Task: estimate the DFT (PBE) result for RuCo2NiSi8 in C2/m (at 12 GPa).
Answer: mean density of states in a window of roughly ±0.4 eV centred on EF 0.329 states/eV per atom

Q: What does DFT (PBEsol) give for WHf3O8 in C2/m?
A: The mean density of states in a window of roughly ±0.4 eV centred on EF is 0.510 states/eV per atom.

Q: What does DFT (PBEsol) give for MoSn3S8 in R-3m (-3.6% biaxial strain in the (11-20) plane) (remark: doubtful: differences from other cells or methods may come from unequal k-meshes, smearings or other settings)?
A: The mean density of states in a window of roughly ±0.4 eV centred on EF is 0.460 states/eV per atom, the spin polarization around the Fermi energy is 10.53 % and the highest spin moment of any atom is 0.394 Bohr magnetons.

Task: estimate the AM05 result for Sr3LaTaAl3O12 in Amm2.
Answer: mean density of states in a window of roughly ±0.4 eV centred on EF 0.252 states/eV per atom